{"compound": "amorphous SiBCN with 8% H (modelled as Si28B24N54C8H10)", "system": "reaction Si-C + CH3OH → Si-OCH3 + H-C of one molecule with one Si-C bond, at one 1.9 Å bond picked as typical, with the attacked Si bonded to 2 N and 2 C, and the leaving C to 2 B and 2 Si at angles of 95°, 115° and 130° to the bond", "method": "transition-state theory on r2SCAN+rVV10", "remark": "not checked against measurements; the glass is a bond-switching model; other bonds change too; this glass's gap and easiest reactions may be those of defects; may be several orders of magnitude too high; includes the molecule's move from another atom, where it may react more easily; the attacked bond doesn't fully break; no tunnelling or back reaction", "log10 of the first-order rate constant in s⁻¹ at 25 °C for a molecule adjacent to the bond": -30.4}
{"compound": "the aqueous cleavage of the Si-N bond of SiF3-N(SiH3)2 (a cluster model of silicon nitride) by water", "system": "1 further explicit water, in pure water, associative path", "method": "DLPNO-CCSD(T)/CBS//B3LYP-D4 plus ωB97M-V/SMD solvation", "remark": "this method missed its lab check; ωB97M-V's Si-N barriers are far below those from measured etch rates", "ΔG‡(25 °C, largest rise from reactants or any earlier minimum) [kJ/mol]": 77.2, "log₁₀(k_TST/s⁻¹) per bond (pure H₂O, 25 °C)": -0.7}